First-principles data

| Crystal | Space group | Case | Functional | Remark | E_form (EF at midgap) [eV] |
|---|---|---|---|---|---|
| magnesium platinum oxide (Mg2Pt3O8) | C2/m, #12 | Vac_Mg, in equilibrium with the phases into which the crystal would decompose | r2SCAN with HSE06 band edges | further charges may be stable | 1.35 |
| ordered Cd0.5Zn0.5Se | Cm, #8 | Se_i, in the growth that favours it most | r2SCAN+rVV10 with HSE06 band edges | - | 1.83 |